Simulation summary

Q: What does optB88-vdW//r2SCAN+rVV10 give for the reaction MoO2Cl2 → MoO2Cl* + Cl* at a full inhibitor layer of N,N-dimethylaniline (bound by PhNMe2 → C8H10N* + ½ H2; 2.0 per nm²) on bare Mo(110) (1.54 nm² cell) (remark: not checked against measurements)?
A: The reaction energy with the products still adsorbed, referenced to the separated reactants is -1.74 eV.

Task: estimate the rev-vdW-DF2 result for the reaction Mo((CH3)3CN)2(HN(CH3)2)(N(CH3)2)(NH)* → Mo((CH3)3CN)2(N(CH3)2)(NH)* + HN(CH3)2* on Mo/N-terminated β-Mo2N(001) (remark: this method puts whole depositions too far uphill; the program warned about an electronic state).
Answer: surface reaction energy ΔE, each adsorbate in its own cell -1.72 eV

Task: estimate the r2SCAN+rVV10 result for the reaction SiH2* → SiH* + H* (decomposition of an adsorbed fragment; the group's H moves to a surface Ge atom that is bonded to its site) bridging neighbouring atoms of two dimers in one row (Ge and Ge) on otherwise clean Ge(001)-2×1 under −1.5% in-plane strain (2.48 nm² supercell) (remark: not checked against measurements).
Answer: energy change of the reaction 0.43 eV and reaction energy into the product at the optimal site identified -0.23 eV

Task: estimate the rev-vdW-DF2 result for the reaction BH2N(C(CH3)(NCH3))(CH3)* → Me-amd* + BH2* on Ni(111) (Me-amd: N,N'-dimethylacetamidinate) (remark: not checked against measurements).
Answer: surface reaction energy ΔE, each adsorbate in its own cell 0.61 eV

Task: estimate the r2SCAN+rVV10//rev-vdW-DF2 result for the reaction Ti(CH2)* → Ti* + CH2* on Si-terminated C54-TiSi2(111) (remark: this method puts whole depositions too far uphill).
Answer: surface reaction energy ΔE, each adsorbate in its own cell 0.22 eV

Task: estimate the HSE06-D3(BJ)//r2SCAN+rVV10 result for the reaction [C8H17O3P]H* + Ru(EtCp)2 → [C8H17O3P]Ru(EtCp)* + EtCpH (Ru(EtCp)2 = bis(ethylcyclopentadienyl)ruthenium) at a full inhibitor layer of octylphosphonic acid (bound by OctPO3H2 + OH* → PC8H18O3* + H2O; 0.7 per nm²) on methylated amorphous SiO2 (a model of SiOCH), with 2.8 Si-CH3 and 1.4 OH per nm² (1.45 nm² cell) (remark: not checked against measurements; one patch of a glass that a learned potential made; the separated products may be too high; the slab may have a lower form).
Answer: reaction energy between isolated reactants and isolated products 1.95 eV

Task: estimate the optB88-vdW//rev-vdW-DF2 result for the reaction Mo(CH3NCH2)(N(CH3)2)3* → Mo(N(CH3)2)3* + CH3NCH2* on Si-terminated hexagonal MoSi2(10-11) (remark: this method puts whole depositions too far uphill).
Answer: surface reaction energy ΔE, each adsorbate in its own cell -1.14 eV

Task: estimate the optB88-vdW//rev-vdW-DF2 result for the Langmuir–Hinshelwood reaction IrCl(CO)3* + SiCl3* → Ir(CO)3* + SiCl4* on the Si termination of IrSi(011) (axis convention b < a < c) (remark: this method puts whole depositions too far uphill).
Answer: surface reaction energy ΔE, each adsorbate in its own cell 0.87 eV

Task: estimate the rev-vdW-DF2 result for the reaction IrO(acac)* → Ir(acac)* + O* on Ir(111) (acac: acetylacetonate) (remark: this method puts whole depositions too far uphill).
Answer: surface reaction energy ΔE, each adsorbate in its own cell -0.09 eV

Q: What does rev-vdW-DF2//r2SCAN+rVV10 give for the reaction Ru(chd)(CO)3 → C9H7O3Ru* + H* (by C-H scission; Ru(chd)(CO)3 = tricarbonyl(1,3-cyclohexadiene)ruthenium) at a full inhibitor layer of butanethiol (bound by BuSH → C4H9S* + ½ H2; 5.7 per nm²), less one molecule per cell, on clean ruthenium (0001) surface (surface cell area 1.57 nm²) (remark: not checked against measurements; a product has no bond to the surface, and might desorb)?
A: The reaction energy with the products still adsorbed, referenced to the separated reactants is 0.75 eV.

Task: estimate the optB88-vdW//r2SCAN+rVV10 result for the reaction O-H* + Ti(NMe2)4 → O-Ti(NMe2)3* + HNMe2 (Ti(NMe2)4 = tetrakis(dimethylamido)titanium) on amorphous Al2O3 with 7.2 OH/nm² (surface cell area 1.11 nm²) (remark: not checked against measurements; one patch of a glass that a learned potential made; the slab has a lower form).
Answer: E(separated products) − E(separated reactants), with the surface annealed -2.16 eV

Q: What does r2SCAN+rVV10 give for the reaction Nb-O + H2O → Nb-OH + H-O of one molecule with one Nb-O bond in Nb2O5 in non-crystalline form (for one 3.99 Å Nb–O bond chosen for its low-energy transition state, attacked Nb coordinated by 6 O, leaving O by 2 Nb, Nb–O–Nb angles 55° and 167° to that bond) (remark: this method missed its lab check on reaction energies; a learned potential made the glass; other bonds change too; the search is unsure in glasses with a metal; the molecule splits at another bond first; the attacked bond doesn't fully break; counted from a lower form of the glass)?
A: The reaction energy relative to the gas-phase molecule and the pristine glass (negative = exothermic) is -1.06 eV.

Q: What does optB88-vdW//rev-vdW-DF2 give for cleavage of chlorine from surface-bound Al(CH3)2ClI, with Al(CH3)2I and Cl both staying adsorbed, on θ-CuAl2(001) terminated by aluminum (remark: this method puts whole depositions too far uphill)?
A: The surface reaction energy ΔE, each adsorbate in its own cell is 0.01 eV.

Task: estimate the optB88-vdW//rev-vdW-DF2 result for the reaction dmap* → CH3CHCH2N(CH3)CH3* + O* on Ni/Si-terminated NiSi(111) (dmap: 1-dimethylamino-2-propoxide) (remark: not checked against measurements).
Answer: surface reaction energy ΔE, each adsorbate in its own cell -1.21 eV

Q: What does r2SCAN+rVV10 give for the reaction [C2H5O]* + HfI4 → I* + [C2H5O]HfI3 at a full inhibitor layer of ethanol (bound by EtOH → C2H5O* + ½ H2; 6.7 per nm²) on clean tungsten (110) surface (surface cell area 1.48 nm²) (remark: not checked against measurements; the separated products may be too high)?
A: The reaction energy between isolated reactants and isolated products is -1.09 eV.

Q: What does r2SCAN+rVV10//rev-vdW-DF2 give for scission of surface-bound H2 to 2 surface-bound H atoms on the Hf/N termination of HfN(100) (remark: not checked against measurements; the program warned about an electronic state)?
A: The surface reaction energy ΔE, each adsorbate in its own cell is -0.92 eV.

Task: estimate the r2SCAN+rVV10//rev-vdW-DF2 result for SiHI* → SiH* + I* on the Si-terminated tetragonal WSi2(112) surface (remark: not checked against measurements).
Answer: surface reaction energy ΔE, each adsorbate in its own cell -0.36 eV

Task: estimate the rev-vdW-DF2//r2SCAN+rVV10 result for the etch step (*Ge)2(*GeCl)SiCl → the surface without it + SiCl2(g) (SiCl2 leaving, with its neighbour's Cl) on (100) surface of Si0.5Ge0.5 in the 2×1 reconstruction with one Cl at each end of every dimer (at the Si that starts bonded to Cl at 2.04, Ge at 2.38, Ge at 2.39 and Ge at 2.46 Å, whose 2.39 Å bond breaks, whose 2.38 Å bond breaks, whose 2.46 Å bond breaks, 1.22 nm² cell) (remark: r2SCAN+rVV10 missed its lab check on desorption; for the first to leave a perfect terrace; one random arrangement of the alloy).
Answer: rxn energy (to sep. products) 3.37 eV and desorption energy of the gas-phase product 0.74 eV

Q: What does optB88-vdW//r2SCAN+rVV10 give for the reaction HfCl4 → HfCl3* + Cl* at a full inhibitor layer of ethanol (bound by EtOH + OH* → C2H5O* + H2O; 5.6 per nm²), less one molecule per cell, on Cu2O(100) with a bridging OH density of 5.6 nm⁻², as a model of the native oxide on Cu (surface cell area 1.43 nm²) (remark: not checked against measurements; a product has no bond to the surface, and might desorb)?
A: The reaction energy with the products still adsorbed, referenced to the separated reactants is -1.63 eV.

Task: estimate the r2SCAN+rVV10 result for the reaction Mo(NtBu)2(NMe2)2 → Mo(NtBu)2(NMe2)* + NMe2* (Mo(NtBu)2(NMe2)2 = bis(tert-butylimido)bis(dimethylamido)molybdenum) at a full inhibitor layer of aniline (bound by aniline → C6H6N* + ½ H2; 4.5 per nm²), less one molecule per cell, on clean TiN(100) (surface cell area 1.78 nm²) (remark: not checked against measurements; other bonds change too; the inhibitors move aside, over an unknown barrier).
Answer: reaction energy with the products still adsorbed, referenced to the separated reactants 0.49 eV

Q: What does optB88-vdW//rev-vdW-DF2 give for the reaction SiBr2Cl* → SiBr2* + Cl* on Si-terminated Mo5Si3(110) (remark: not checked against measurements)?
A: The surface reaction energy ΔE, each adsorbate in its own cell is -0.88 eV.

Task: estimate the rev-vdW-DF2 result for the reaction HMe-amd* → Me-amd* + H* on Sc/Si-terminated ScSi(010) (axes c < a < b) (HMe-amd: N,N'-dimethylacetamidine, Me-amd: N,N'-dimethylacetamidinate) (remark: not checked against measurements; the program warned about an electronic state).
Answer: surface reaction energy ΔE, each adsorbate in its own cell -1.26 eV

Q: What does optB88-vdW//rev-vdW-DF2 give for loss of one I atom from adsorbed SiICH3 to the surface, forming SiCH3* and I*, on Si-terminated NbSi2(10-12) (remark: not checked against measurements)?
A: The surface reaction energy ΔE, each adsorbate in its own cell is -0.93 eV.

Q: What does rev-vdW-DF2 give for the decomposition of adsorbed Al(N(CH3)2)2(Me-amd) to adsorbed Al(N(CH3)2)2 and adsorbed Me-amd on the Al/Co-terminated (110) surface of CoAl (Me-amd: N,N'-dimethylacetamidinate) (remark: this method puts whole depositions too far uphill)?
A: The surface reaction energy ΔE, each adsorbate in its own cell is -0.55 eV.

Q: What does optB88-vdW//rev-vdW-DF2 give for the reaction ZrCl* → Zr* + Cl* on Si-terminated ZrSi2(021) (axes c < a < b) (remark: this method puts whole depositions too far uphill)?
A: The surface reaction energy ΔE, each adsorbate in its own cell is 0.72 eV.

Q: What does RPBE//rev-vdW-DF2 give for the elementary step cyclo[C(CH)CHCHCHCH]* + O* -> cyclo[C(C)CHCHCHCH]* + OH* on the Rh(211) surface (remark: not checked against measurements)?
A: The surface reaction energy ΔE, each adsorbate in its own cell is -0.54 eV.

Task: estimate the RPBE//r2SCAN+rVV10 result for the etch step (*Si)(*SiH)SiH2 + H(g) → (*SiH)SiH3 + *Si• (H• breaking the Si-Si back bond; once the site has reacted with 1 H2) on Si(110), with one H on each top Si atom (1.25 nm² cell) (remark: not checked against measurements).
Answer: E(product) − E(separated reactants) -1.58 eV

Q: What does optB88-vdW//r2SCAN+rVV10 give for the reaction Mo(CO)6 → Mo(CO)5* + CO on amorphous MoO3 with 4.1 OH per nm² (a model of molybdenum's native oxide) (1.46 nm² cell) (remark: not checked against measurements; one patch of a glass that a learned potential made)?
A: The reaction energy between isolated reactants and isolated products is 0.10 eV.

Task: estimate the r2SCAN+rVV10//rev-vdW-DF2 result for the dissociation of SiI2N(C(CH3)(NCH3))(CH3)* into SiIN(C(CH3)(NCH3))(CH3)* and I* on Ru/Si-terminated RuSi(110) (CsCl structure) (remark: not checked against measurements).
Answer: surface reaction energy ΔE, each adsorbate in its own cell -0.42 eV

Task: estimate the r2SCAN+rVV10//rev-vdW-DF2 result for splitting of Al(CH3)3F* into Al(CH3)2F* and CH3* on Al-terminated γ-TiAl(110) (remark: this method puts whole depositions too far uphill; the slab's lower magnetic state isn't used).
Answer: surface reaction energy ΔE, each adsorbate in its own cell -0.45 eV

Q: What does optB88-vdW//rev-vdW-DF2 give for CH2C(ads) → CH2(ads) + C(ads) on Al-terminated Al3Ta(110) (remark: not checked against measurements)?
A: The surface reaction energy ΔE, each adsorbate in its own cell is 0.82 eV.

Q: What does RPBE//rev-vdW-DF2 give for SiCl3N(CH3)2* dissociation to N(CH3)2* + SiCl3* on NiSi2(111)-Si (remark: not checked against measurements)?
A: The surface reaction energy ΔE, each adsorbate in its own cell is -0.57 eV.